Computed values

According to PBE+U, monoclinic zinc tungsten oxide (remark: the highest of several in any direction) has a longitudinal optical phonon frequency at the Γ point of 859 cm^-1. At the BEEF-vdW level, perovskite YTiO3 (Pnma) (remark: the same as without the splitting, since it is a metal in BEEF-vdW) shows a top Γ-point phonon frequency ν_max with the long-range dipole-dipole (LO-TO) correction of 503 cm^-1.